r2SCAN+rVV10 gives the tetragonal Ga2Te5(100)/tetragonal BaTe3(100) interface a work of separation of 0.406 J/m², a shortest distance across of 2.99 Å and an interface dipole of 0.280 eV. r²SCAN predicts that a-Al2O3 with a HfW metal gate (remark: a learned potential made the glass) has a work function of the parted electrode of 3.50 eV and a unrelaxed work of separation of 3.59 J/m². r2SCAN+rVV10 with HSE06 band edges predicts that orthorhombic Bi2MoO6(110) on cubic GaAs(100), fit 2 has a valence offset (film less substrate) of -2.85 eV and a conduction offset (film less substrate) of -1.11 eV. r2SCAN+rVV10 with HSE06 band edges gives hexagonal MoSe2(0001) on orthorhombic PdSe2(001) a valence offset (film less substrate) of -0.457 eV. r2SCAN+rVV10 with HSE06 band edges gives cubic CsH(111) on orthorhombic RbO(011), fit 3 a valence offset (film less substrate) of -0.215 eV and a conduction offset (film less substrate) of -0.493 eV. r2SCAN+rVV10 with HSE06 band edges predicts that cubic PbTiO3(100) on tetragonal Cu2ZnSiTe4(001) has a valence offset (film less substrate) of -2.20 eV and a conduction offset (film less substrate) of -0.367 eV. a dielectric-dependent hybrid + spin-orbit coupling gives the interface of SrZrO3 with SrSnO3, strained to LaScO3 (001) (remark: this method failed a lab check: barrier for electrons) an electron barrier from the first layer into the second of -1.75 eV. r2SCAN+rVV10 with HSE06 band edges gives monoclinic Al2O3(100) on orthorhombic AlInN2(100) [wurtzite (11-20)] a valence offset (film less substrate) of -2.17 eV and a conduction offset (film less substrate) of 1.95 eV.